Computed values

Within harmonic transition-state theory on r2SCAN+rVV10//rev-vdW-DF2, the reaction Al(CH3)* + H* → Al* + CH4* on Al-terminated γ-TiAl(110) (remark: the same calculation in rev-vdW-DF2 missed its lab check on barriers; the slab's lower magnetic state isn't used) is found to have a common logarithm of the rate constant of the forward reaction in s⁻¹ per site, at 200 °C and unit coverages of -12.3, a common logarithm of the rate constant of the forward reaction in s⁻¹ per site, at 300 °C and unit coverages of -7.9, a common logarithm of the rate constant of the forward reaction in s⁻¹ per site, at 400 °C and unit coverages of -4.8 and a log10 of the reverse rate constant in s⁻¹ at 300 °C, per site at unit coverages of 0.8. Within PBE0-D3(BJ), gaseous TeH(hmds) (hmds: bis(trimethylsilyl)amido) is found to have a d(Te-H), centre to ligand of 1.671 angstrom, a d(Te-N), centre to ligand of 2.028 angstrom, an IAO charge on the central Te of 0.35 e and a q(Te) of the central atom from Bader analysis of 0.69 e. CF2 adsorbed on aminated monoclinic HfO2(001), with 3.8 bridging NH2 and 3.8 bridging OH per nm² (coverage 0.95 per nm², intact) was studied in HSE06-D3//r2SCAN+rVV10 (remark: not checked against measurements; the surface is metastable, as it has a lower form; at best metastable, as a reacted form is lower in r2SCAN+rVV10; a bond of the surface opens), where its adsorption energy (negative if bound) equals -1.47 eV. germanium substituting for boron next to an adsorbed hydrogen atom in suspended monolayer h-BN was studied in HSE06, where its stable charge state at midgap Fermi level equals 0.00 e and its exclusively stable charge state equals 0.00 e. Within r2SCAN-D4//ωB97X-D3(BJ), the gas-phase dissociative electron attachment e⁻ + IrMe → Ir⁻ + CH3 (remark: not checked against measurements) is found to have a thermodynamic energy threshold E_thr at 0 K of 1.29 eV. Within r2SCAN, interstitial C next to interstitial H in 4H-SiC in P63mc (4H polytype, charge 0, Cs symmetry, local vibrational mode: the 6th highest of 7) (remark: may lie within the host's longitudinal optical band) is found to have a harmonic isotopic shift Δν relative to ¹²C on ¹³C labeling of the defect's C atom of -19.9 1/cm. Within r2SCAN with semicore states, an In atom (bonded to 6 O at 2.09 to 2.44 Å) in amorphous 5:1:6 indium-gallium-zinc oxide (defect-free, melt-quenched sample 3) (remark: such values missed their lab check, which had only other elements; a learned potential made the glass; the sign means little, as η is near 1) is found to have a ¹¹⁵In quadrupolar coupling constant C_Q of 291 MHz. A vanadium-for-silicon substitution in alpha-quartz SiO2 was studied in HSE06 (remark: this method missed its lab check on levels), where its PL band width W(300 K) for hole capture by the -1 state equals 0.87 eV. B substituted at the Ti position in non-crystalline TiN (mean value over the sites sampled) was studied in PBEsol on r2SCAN geometries (remark: not checked against measurements; a learned potential made the glass; some hops differ from the host atom's; sites were chosen for an easy hop of the host's atom), where its binding energy with an adjacent titanium vacancy, positive when binding is favorable equals 0.49 eV and its ΔQ relative to Ti self-diffusion (ΔE_m − E_b, vacancy mechanism, E_b > 0 for attraction) equals -0.54 eV. An O atom (bonded to 2 In, 1 Ga and 1 Zn; 2.96 Å from the defect) at an O vacancy holding two H (charge +2; as one H on metal and a hydroxyl; the missing O was bonded to 3 In; nearest metals In at 2.0 Å, In at 2.1 Å, In at 2.3 Å, Zn at 3.1 Å and In at 3.2 Å) in InGaZnO4 in the amorphous phase was studied in r2SCAN (remark: such values missed their lab check; a learned potential made the glass; the sign means little, as η is near 1), where its ¹⁷O quadrupolar coupling constant C_Q equals -1.57 MHz and its η (EFG) equals 0.95. Within RPBE//rev-vdW-DF2, the reaction Ru(CH2CHCHCH2)* → Ru(CH2CHCHCH)* + H* on Ru(10-15) is found to have an activation energy from the adsorbed reactant of 0.63 eV. a (102)-oriented orthorhombic Ni2Si surface in Pnma (outer planes as cut: Ni2/Ni2/Ni/Ni at depths of 0.0/0.3/0.8/1.2 Å, axes: 5.0 × 3.7 × 7.0 Å) was studied in rev-vdW-DF2 (remark: not checked against measurements), where its surface energy σ (at mid-range chemical potentials) equals 2.5 J/m2, its surface energy σ (Si-poor limit) equals 2.4 J/m2 and its surface energy σ (Si-rich limit) equals 2.7 J/m2. Within ωB97M-V//r2SCAN+rVV10, the etch step (*N)2(*NH)Si(NH2) + HF(g) + NH3(g) → (*N)2SiF(NH2)···*NH2 + NH3(g) (HF adding across the Si-N back bond (to *NH), with NH3 as the proton's relay) on β-Si3N4(0001) surface with 6.0 NH2 and 6.0 NH groups per nm² (surface unit cell of 1.50 nm²) (remark: r2SCAN+rVV10 missed its lab check on barriers; a lower path may exist) is found to have an E(TS) − E(adsorbed state) of 1.61 eV, a saddle-point energy relative to the separated reactants of 0.50 eV, a reverse activation barrier relative to an intermediate of 0.89 eV and an overall barrier including desorption (largest rise from any state to a later one) of 1.61 eV. A nickel-for-zinc substitution in ZnO (1 × 10^20 defects per cm^3, each with charge +1 and 3 unpaired electrons, no scattering by free carriers, mean over crystal directions) was studied in r2SCAN + T-matrix and Boltzmann transport (remark: this method missed its lab check on dopants that give free carriers; the defect's scattering is probably a little low; leaves out scattering by the defect's spin or reorientation), where its κ_L (300 K, boundary MFP 20 nm) equals 10.4 W/m·K, its κ_L (300 K, boundary MFP 100 nm) equals 20.5 W/m·K and its κ_L (300 K, boundary MFP 1000 nm) equals 33.5 W/m·K. Si2Cl6 on the bare p(2×2)-reconstructed Ge(100) surface with buckled dimers (coverage 0.78 per nm², reacted: split into Si2Cl5 (on Ge) and Cl (on Ge), 1 Si-Cl bond opened) was studied in rev-vdW-DF2//r2SCAN+rVV10 (remark: the same calculation in r2SCAN+rVV10 missed its lab check; other products may be lower), where its reactive adsorption energy from the gas (negative if exothermic) equals -1.71 eV. Within HSE06 on r2SCAN geometries, a Ga atom (bonded to 4 O at 1.81 to 1.93 Å) in amorphous 3:1:2 indium-gallium-zinc oxide (defect-free, melt-quenched sample 3) (remark: such values missed their lab check; a learned potential made the glass; the sign means little, as η is near 1) is found to have a ⁷¹Ga C_Q of -15.0 MHz. Within r2SCAN+rVV10, an inhibitor layer of iodoethane (bound by EtI → C2H4* + I* + ½ H2) on clean (110) surface of tungsten (1.48 nm² surface unit cell) (remark: this method missed its lab check on layers' densities and losses; the first product reacted further) is found to have an incremental reaction energy per molecule from 0 to 0.7 molecules per nm² of -3.46 eV, an incremental reaction energy per molecule from 0.7 to 1.3 molecules per nm² of -3.46 eV, an incremental reaction energy per molecule from 1.3 to 2 molecules per nm² of -3.23 eV, an incremental reaction energy per molecule from 2 to 2.7 molecules per nm² of -2.39 eV and an incremental reaction energy per molecule from 2.7 to 3.4 molecules per nm² of -0.43 eV. The C-S pair (interstitial C and S on Cu's site) in Cu in Fm-3m (108-site supercell, 3.43 Å apart, sharing no host neighbours, C beside 6 Cu) was studied in r2SCAN, where its relaxation volume difference ΔΩ_rel (pair minus sum of isolated defects) equals 1.1 Å³, its max. displacement of a matrix atom equals 0.14 angstrom, its net Bader charge of carbon equals -0.95 e, its shortest carbon-copper distance equals 1.90 angstrom, its net Bader charge of sulfur equals -0.73 e and its shortest sulfur-copper distance equals 2.33 angstrom. the elementary step CH3CHC(O)CCHCHC* + O* → CH3CC(O)CCHCHC* + OH* on Ir(111) was studied in rev-vdW-DF2, where its length of the breaking C-H bond in the transition state equals 1.35 angstrom, its transition-state H–O distance for the bond being formed equals 1.24 angstrom, its imaginary frequency of the transition state (magnitude, rigid slab) equals 1265 1/cm, its transition-state net Bader charge of the adsorbate equals -1.18 e and its ΔE_ZPE‡ for the forward reaction equals -0.14 eV. The 36 In atoms in amorphous In-Zn oxide (In:Zn = 1:1) (defect-free, quenched sample 3) was studied in r2SCAN (remark: not checked against measurements; a learned potential made the glass), where its mean initial-state 1s binding energy of the 15 In atoms bound to 5 O minus that of all In atoms equals 0.12 eV and its mean initial-state 1s binding energy of the 21 In atoms bound to 6 O minus that of all In atoms equals -0.09 eV. Within r2SCAN+rVV10, an unsupported 8-cation-layer (111) slab cleaved from ferroelectric o-ZrO2 (Pca21) (polar direction c, at the film's own equilibrium in-plane lattice, areas of the bulk-truncated cell, no surface passivation) (remark: this method missed its lab check) is found to have a Δd_7,8/d_bulk (cation layers counted from the positive-polarization face) of 0.6 %. MoCl4* → MoCl3* + Cl* on Mo(110) precovered with 10.7 H/nm² (1.12 nm² surface supercell) was studied in RPBE//rev-vdW-DF2, where its E_TS − E(gas-phase reactant) equals -1.88 eV and its coverage-induced shift of the transition-state energy from its clean-surface value, both relative to the gas phase equals 1.56 eV. the (100) surface of monoclinic (P21/c) Hf0.5Zr0.5O2 (with water at a chemical potential of -1.0 eV from a free molecule's energy at 0 K, lowest termination found) was studied in r2SCAN+rVV10 (remark: not checked against measurements), where its water coverage equals 7.3 H2O per nm². the gas-phase dissociative electron attachment e⁻ + nBuSH → nPr⁻ + CH2SH (parent molecule: 1-butanethiol) was studied in r2SCAN-D4//ωB97X-D3(BJ) (remark: not checked against measurements), where its thermodynamic energy threshold E_thr at 0 K equals 3.31 eV. Within r2SCAN+rVV10, O on As's site in free-standing monolayer arsenene (buckled honeycomb) is found to have a stable charge state at midgap Fermi level of 0.00 e. The initial uptake of bis(cyclopentadienyl)ruthenium after the inhibitor butylphosphonic acid (100 Pa; a layer with a one-molecule gap in each cell wherever it stays, which leaves SiOCH with none) on adsorbate-free Cu(111) against model SiOCH (methylated a-SiO2, 2.8 Si-bound CH3 and 1.4 OH per square nanometre) (p_precursor = 10 Pa) was studied in transition-state theory on optB88-vdW//r2SCAN+rVV10 (no better than guessing on published processes) (remark: r2SCAN+rVV10 missed its lab check on sticking probabilities; first steps on ideal surfaces, not a film's selectivity; one patch of a glass that a learned potential made; the limits are for a further step that takes 1 s or no time; the slab may have a lower form; this approach missed its lab check on selectivity; uptake on Cu(111) is rough; uptake on SiOCH may be too low), where its lower bound on the orders of magnitude by which uptake is faster on Cu(111) than on SiOCH at 150 °C equals -17.9 and its maximum log10 ratio of uptake rates, Cu(111) over SiOCH, at 150 °C (upper bound) equals -16.4. Within r2SCAN+rVV10, a silicon-for-selenium substitution in cristobalite-like GeSe2 in I-42d is found to have a number of singly occupied orbitals in the +2 charge state of 0.0, a number of singly occupied orbitals in the +1 charge state of 1, a number of singly occupied orbitals in the 0 charge state of 0.0, a number of singly occupied orbitals in the -1 charge state of 1, a number of singly occupied orbitals in the -2 charge state of 0.0 and an on-site magnetic moment of Si in the +1 charge state, integrated over the PAW sphere of 0.20 μB. gas-phase IrFCl fragmenting into IrF and atomic chlorine was studied in ωB97M-V//ωB97X-D3(BJ) (remark: not checked against measurements; includes a large, rough spin-orbit shift), where its 0 K bond dissociation energy equals 4.06 eV. the gas-phase ion-pair formation e⁻ + Ta(NtBu)F → TaF⁻ + NtBu⁺ (rearranged) + e⁻ was studied in ωB97M-V//ωB97X-D3(BJ) (remark: not checked against measurements; spin-contaminated), where its thermodynamic energy threshold E_thr at 0 K equals 11.20 eV. Within ωB97M-V/SMD//B3LYP-D4, the first transition state in the aqueous oxidation of the Ge-Ge bond of GeH(GeH3)F-GeH3 (a cluster model of germanium) by peracetic acid (3 further explicit waters, etchant at 1 mol/L, multistep oxidation; at this point: Ge-O forms and 2 H transfers) is found to have a Ge-Ge Wiberg bond order (bond to the leaving group) of 0.96, an IAO partial charge of the central Ge of 0.61 e, an IAO charge on the leaving Ge of 0.26 e and a Wiberg index for the partially formed Ge-O bond of 0.26. Within HSE06 + Boltzmann transport with a constant mean free path, K in Cmcm (r2SCAN structure, axes a < b < c) (remark: the same calculation in r2SCAN missed its lab check; in the main functional it relaxed into a higher symmetry) is found to have an ordinary Hall effect (OHE) coefficient in a weak a-axis magnetic field at 295 K (negative for electrons) of -4.86 ×10⁻¹⁰ m³/C, an ordinary R_H (B ∥ b, B → 0, 295 K) of -4.84 ×10⁻¹⁰ m³/C, a low-field ordinary Hall coefficient R_H at 295 K for B ∥ c of -4.79 ×10⁻¹⁰ m³/C and an orientation-averaged normal Hall coefficient at 295 K (low field, negative for n-type conduction) of -4.83 ×10⁻¹⁰ m³/C. the ionizing electron–Pt(CO)2(OH2) collision producing Pt(CO)(OH2) + CO⁺ + 2e in the gas phase was studied in PBE0-D3(BJ)//ωB97X-D3(BJ) (remark: not checked against measurements), where its thermodynamic energy threshold E_thr at 0 K equals 15.07 eV.